Formula & Symmetry & Functional & Density of states within about 0.4 eV of the Fermi energy [states/eV per atom] \\
\hline
HfTi$_2$V$_6$Mn$_3$ & #71 & BEEF-vdW & 1.055 \\